formula & symmetry & method & result \\
\hline
GeSi7 & Amm2 & LDA & calculated minimum direct band gap 0.507 eV \\
LaBiAl2O6 & I-42m & r2SCAN & V/N 10.8 Å^3/atom \\